Calculated properties

Q: What does r²SCAN on HSE06 geometries give for a Ni atom occupying a Hf lattice site (Ni_Hf) in monoclinic hafnium(IV) oxide (0 charge state, S = 1, near-C1 symmetry) (remark: the ground state is unsure)?
A: The net spin on all the Hf atoms is -0.02 electrons, the net spin on all the Ni atoms is 0.97 electrons and the net spin on all the O atoms is 1.04 electrons.